Simulation summary

At the RPBE level, Ni in the Σ = 5 (210) symmetric tilt boundary of fcc Cu, tilt axis [001] (1.17 solute atoms/nm²) (remark: the same calculation in r2SCAN missed its lab check; the solute's site lies off the boundary plane) shows a strongest-binding-site segregation energy, relative to the most stable site in bulk Cu (negative if bound) of 0.00 eV.